{"formula": "HfZrSe4", "sg": "P21/m", "xc": "DFT-r2SCAN", "remark": "doubtful: it includes the strain energy of another functional's geometry", "formation energy [eV per atom]": -1.46}
{"formula": "Ag2IBr", "sg": "Amm2", "xc": "PET-MAD-S 1.6 (machine-learned potential)", "formation energy [eV per atom]": -0.41}
{"formula": "ThVB4", "sg": "Cmmm", "xc": "BLYP", "remark": "doubtful: it includes the strain energy of another functional's geometry", "formation energy [eV per atom]": -0.57}
{"formula": "Mg3InAlO6", "sg": "R3m", "xc": "DFT-r2SCAN", "remark": "doubtful: it includes the strain energy of another functional's geometry", "formation energy [eV per atom]": -2.54}
{"formula": "hexagonal CdS", "expt.": "formation enthalpy = -161.9 kJ/mol (hexagonal)", "xc": "MACE-MPA-0 (machine-learned potential)", "remark": "doubtful: it includes the strain energy of another functional's geometry", "formation energy [eV per atom]": -0.64}
{"formula": "TiMoSe2Te2", "sg": "P-6m2", "xc": "DFT (LDA)", "formation energy [eV per atom]": -0.58}
{"formula": "MgZn3O4", "sg": "Pm", "xc": "DFT (LDA)", "remark": "doubtful: it includes the strain energy of another functional's geometry", "formation energy [eV per atom]": -2.00}
{"formula": "Au5Ag3Sn8", "sg": "P-3m1", "xc": "DFT-PBEsol", "formation energy [eV per atom]": -0.15}
{"formula": "PbSnSbCl", "sg": "Amm2", "xc": "PET-MAD-S 1.6 (machine-learned potential)", "remark": "doubtful: it includes the strain energy of another functional's geometry", "formation energy [eV per atom]": -0.27}
{"formula": "HfTaN2", "sg": "P-6m2", "xc": "DFT (LDA)", "formation energy [eV per atom]": -1.82}
{"formula": "In4PAsSb2", "sg": "R3m", "xc": "DFT-PBEsol", "formation energy [eV per atom]": -0.10}
{"formula": "In2BAlN4", "sg": "P3m1", "xc": "SevenNet-0 (machine-learned potential)", "formation energy [eV per atom]": -0.22}